First-principles data

According to r2SCAN on r2SCAN+rVV10 geometries, a surface Al atom (bonded to 5 O, and to C of the adsorbate; 1.6 Å below the adsorbate-free surface's top heavy atom) beside reacted AlMe3 (split into C2H6Al (on Al and O) and CH3 (on Al)) on hydroxylated α-Al2O3(1-102), with 4.1 terminal OH and 4.1 bridging OH per nm² (coverage 0.82 per nm²) (remark: other products may be lower) has a ground-state partial charge on Al from Bader analysis of 2.49 e and a QTAIM charge of Al in the presence of the core hole, including the hole's charge of 2.83 e.